Computed values

1. LaAc$_4$Ni$_2$Pd$_2$In in P2/m: DFT-r2SCAN heat of formation -0.50 eV per atom
2. Zr$_2$SbN$_2$ in P6$_3$/mmc: DFT-r2SCAN heat of formation -1.46 eV per atom
3. sodium scandium indium sulfide Na$_3$ScIn$_2$S$_6$ in C2/m: DFT-r2SCAN heat of formation -1.39 eV per atom
4. LiMg$_5$Nb$_5$O$_{17}$(SO$_4$) in P1, spin polarisation off: r2SCANh heat of formation -2.75 eV per atom
5. Ga9Ge2BiAs6 in Imm2: DFT-r2SCAN heat of formation -0.25 eV per atom
6. sodium zirconium indium nitride Na$_4$Zr$_4$In$_3$N$_2$ in P3m1: r2SCAN+rVV10 heat of formation -0.75 eV per atom
7. calcium magnesium platinum oxide Ca$_{24}$Mg$_7$PtO$_{32}$ in C2/m: PBE0 heat of formation -2.80 eV per atom
8. LiGaAl$_2$O$_2$N$_2$ in Pmc2$_1$: DFT-HSE06 heat of formation -1.84 eV per atom
9. LiAl5Sb5I in Pmn21: HSEsol heat of formation -0.40 eV per atom
10. thallium tungsten oxide Tl$_2$WO$_4$ in Pnma: DFT-r2SCAN heat of formation -1.75 eV per atom [experimental value: Tl2WO4 (phase not stated): formation enthalpy = -1159 kJ/mol (298 K)]
11. Cs2Pt4Ge3Si in Amm2: DFT-r2SCAN heat of formation -0.53 eV per atom
12. lithium copper magnesium selenide LiCuMgSe$_2$ in P3m1: DFT-r2SCAN heat of formation -1.01 eV per atom
13. cesium yttrium selenide CsYSe$_2$ in R$\bar{3}$m: r2SCAN+rVV10 heat of formation -2.04 eV per atom
14. scandium niobium oxide ScNbO$_4$ in P2/c: DFT-r2SCAN heat of formation -3.35 eV per atom
15. Ca2SiS4 in Pnma: DFT-HSE06 heat of formation -1.69 eV per atom
16. CsRbCd2Cl6 in Pmn21: r2SCAN+rVV10 heat of formation -1.83 eV per atom
17. intermetallic Pd$_5$Cu$_4$Be$_9$ in P4/mmm: DFT-r2SCAN heat of formation -0.34 eV per atom
18. RbHf5N6 in P63/mmc: DFT-r2SCAN heat of formation -1.71 eV per atom
19. Ti$_2$BC in P$\bar{3}$m1, spin polarisation off: DFT-r2SCAN heat of formation -0.94 eV per atom
20. cadmium zinc beryllium sulfide CdZnBe$_3$S$_5$ in P2$_1$: r2SCAN+rVV10 heat of formation -1.06 eV per atom
21. MgTe$_2$O$_5$ in P4$_2$/nbc: DFT-r2SCAN heat of formation -1.60 eV per atom
22. V6MoSe14 in P63/m: r2SCAN+D4 heat of formation -0.82 eV per atom
23. BaCa3Mg8N8 in C2/m: DFT-r2SCAN heat of formation -0.88 eV per atom
24. KZr2Se4 in Cmcm: r2SCAN+rVV10 heat of formation -1.56 eV per atom